- hexagonal Cr2RbSbTe2 (P63/mmc): r2SCAN+rVV10 net magnetic moment 0.0 μB per atom
- CsNaSnTe5 (I4/mcm): HSE06 hybrid DFT calculated band gap 1.0 eV